DFT results

Sn2SSe in #123 was studied in rSCAN (remark: doubtful: so small a gap may close between the k-points), where its calculated bandgap equals 0.1 eV.
Within SevenNet-0 (machine-learned potential), YSc2In2N5 in #8 is found to have a min. optical phonon freq. at Γ (imag. as negative) of 115.6 1/cm.
A sheet of GaS (-0.5% uniaxial strain in its plane, at right angles to a shortest lattice vector) was studied in GGA-PBE (remark: without LO-TO splitting), where its highest optical phonon frequency at Γ equals 359 1/cm.
Within PW91, Na2Te in #225 (+2.4% uniaxial strain along [111], other dimensions held) is found to have a strain-induced change in total energy of 1.608 meV/atom and an applied uniaxial stress (σ > 0 for tension) of 0.788 GPa.